First-principles data

Calculations on C replacing N (C_{N}) in As2 Ga4 N1 Sb1 in No. 82 (substituted fraction x = 1/4) with optB88-vdW (remark: doubtful: it includes the strain energy of another functional's geometry) yield a substitution energy of 1.93 eV.
With MACE-MPA-0 (machine-learned potential), we obtain for S substituting for O in UOTe in P4/nmm (1 in 8) a substitution energy of 4.00 eV.
With SOGGA, we obtain for La replacing Sc (La_{Sc}) in Ga3 Rh1 Sc3 Si2 in No. 157 (substituted fraction x = 1/9) (remark: doubtful: it includes the strain energy of another functional's geometry) a substitution energy of 0.93 eV.
Calculations on Se replacing P (Se_{P}) in P1 Pd3 Sr1 in No. 6 (substituted fraction x = 1/6) with r²SCAN+rVV10 yield a substitution energy of 0.69 eV.